Computed values

HISS gives a thin film exposing the (110) face of AlCr$_{4}$ (~9 Å slab cut parallel to the {310} planes of the cubic parent structure) a work function φ of 3.80 eV.

HSE06 gives a neutral vacant Y site (Va$_\text{Y}$) in In$_{3}$N$_{7}$Sc$_{2}$Y$_{2}$ in C2/m (42-atom simulation cell, with respect to the elemental phases) (remark: doubtful: it includes the strain energy of another functional's geometry) a formation energy of 9.79 eV.